Computed values

low-density amorphous structure of InGaZnO4 at 5.24 grams per cubic centimetre, H on metal at an O vacancy holding two H (charge 0) | DFT (r2SCAN) (remark: such values missed their lab check, which had only other elements; a learned potential made the glass; some sites include a lasting rearrangement of the glass) | unsigned quadrupolar coupling C_Q of the ²H nucleus, average of 16 sites: 0.065 MHz | min. absolute ²H QCC (C_Q, 16 sites): 0.032 MHz | highest absolute value of C_Q(²H) across 16 sites: 0.085 MHz | standard deviation (1σ) of the magnitude of the ²H quadrupolar coupling constant C_Q over 16 sites: 0.014 MHz
amorphous In-Zn-O with In:Zn = 1:5, H on metal at an O vacancy holding two H (charge 0) | LAK on r2SCAN geometries (remark: such values missed their lab check, which had only other elements; a learned potential made the glass) | unsigned quadrupolar coupling C_Q of the ²H nucleus, average of 4 sites: 0.067 MHz | min. absolute ²H QCC (C_Q, 4 sites): 0.054 MHz | highest absolute value of C_Q(²H) across 4 sites: 0.088 MHz | standard deviation (1σ) of the magnitude of the ²H quadrupolar coupling constant C_Q over 4 sites: 0.015 MHz